Computed values

Crystal, Space group, Functional, Remark, Mean electron mass [m_e]
Cl₅ISnZr, P1, HSE06, doubtful: this method may have relaxed the cell to another structure than the given one, 1.02
LuGeTe3, P-31m, rVV10, -, 0.32